hydroxylated α-Al2O3 (0001) facet with bridge-bonded OH at a surface concentration of 15.3/nm², Al atom (in CH3Al; bonded to C, and to 3 O of the surface) of the adsorbed product of the step O-H* + O-AlMe2* → (O)2AlMe* + CH4 (earlier: AlMe3 monomer binds at O-H and loses Me as CH4), surface coverage 0.73 nm⁻² / PBEsol ΔSCF on r2SCAN+rVV10 geometries (remark: its lab check passed, but had no case like this; the product may have lower forms) / EB(Al 2p3/2) − EB(substrate Al 2p3/2): -0.15 eV
AlN(0001) with 3/4 ML of F (1 ML = one per top-layer Al atom), surface Al atom (bonded to 3 N and F; 1.8 Å below the adsorbate-free surface's top heavy atom; one of 2 alike) beside intact adsorbed HBr, surface coverage 1.00 nm⁻² / r2SCAN ΔSCF on r2SCAN+rVV10 geometries (remark: its lab check passed, but had no case like this; the slab has an unscreened polarization field; the slab's own field lowers the top's lines by roughly 0.55 eV against the substrate's; at best metastable, as a reacted form is lower; a bond of the surface opens) / EB(Al 2p3/2) − EB(substrate Al 2p3/2): 0.90 eV / ΔBE_initial(Al 2p3/2) vs. substrate peak: 0.61 eV
a-SiO2 with OH coverage of 4.1 nm⁻², Al atom (in C4H10AlO; bonded to O and C, and to 2 O of the surface) of the adsorbed product of the step O-H* + AlMe2(OiPr) → O-AlMe(OiPr)* + CH4, surface coverage 0.69 nm⁻² / PBEsol ΔSCF on r2SCAN+rVV10 geometries (remark: not checked against measurements; one small patch, and a learned potential made the glass; the surface is metastable, as it has a lower form; the product may have lower forms) / Al 2p3/2 binding energy shift vs. gaseous dimethylaluminum isopropoxide (reference Al bonded to O and 2 C): 0.11 eV
bare W(110) slab, Al atom (bonded to O and 2 C, and to 2 W of the surface) of intact adsorbed AlMe2(OiPr), surface coverage 0.88 nm⁻² / RPBE ΔSCF on r2SCAN+rVV10 geometries (remark: not checked against measurements; at best metastable, as a reacted form is lower) / core-level Al 2p3/2 binding-energy shift (relative to Al bonded to O and 2 C in gaseous AlMe2(OiPr), after adding the adsorbate-free surface's work function): -1.91 eV
pristine monoclinic HfO2(-111), Al atom (bonded to 3 C, and to O of the surface) of intact adsorbed AlMe3, surface coverage 0.76 nm⁻² / HSE06 ΔSCF on r2SCAN+rVV10 geometries (remark: not checked against measurements) / Al 2p3/2 BE shift from Al bound to 3 C in gas-phase TMA: -1.86 eV
hydroxylated monoclinic ZrO2 (001) facet with 7.5 μ-OH groups per nm², Al atom (in C4H10Al; bonded to 2 C, and to 2 O of the surface) of the adsorbed product of the step O-H* + AlEt3 → O-AlEt2* + C2H6, surface coverage 0.93 nm⁻² / HSE06 ΔSCF on r2SCAN+rVV10 geometries (remark: not checked against measurements; the product may have lower forms) / shift in Al 2p3/2 binding energy from that of Al bonded to 3 C in triethylaluminium vapour: -1.58 eV